At the r2SCAN+rVV10 level, T2-MgAl2C2 shows an enthalpy of formation of -0.20 eV atom⁻¹.